[r²SCAN] HfSi3O8 in P2/m, #10: average Hf-site bond length (6 nearest neighbors) = 2.030 Å